crystal  symmetry  method  mixing enthalpy with respect to F-43m ZrTaCo4 and F-43m ZrTaNi4 [meV per atom]
ZrTaCo2Ni2  No. 44  BEEF-vdW  -1.798